Crystal & Case & Method & Remark & Result \\
\hline
amorphous oxide with a metal composition of In:Ga:Zn = 1:3:6 & O atom (bonded to 1 Ga and 2 Zn at 1.85 to 1.97 Å) (the lower in coupling of 2 such), defect-free, melt-quenched sample 6 & r²SCAN & such values missed their lab check; a learned potential made the glass & ¹⁷O C_Q 3.56 MHz; quadrupolar asymmetry parameter η_Q 0.59 \\
a-InGaO (In:Ga = 3:1) & O atom (bonded to 2 In and 1 Ga at 1.86 to 2.14 Å), defect-free, melt-quenched sample 8 & HSE06 on r2SCAN geometries & such values missed their lab check; a learned potential made the glass & ¹⁷O C_Q 5.33 MHz \\